Computed values

crystal & symmetry & theory & optical dielectric constant calculated with r2SCAN \\
\hline
cubic MoSBr & F-43m, No. 216 & r²SCAN & 7.72 \\
tetragonal Ti2SrBa2O7 & I4/mmm, No. 139 & r²SCAN & 5.06 \\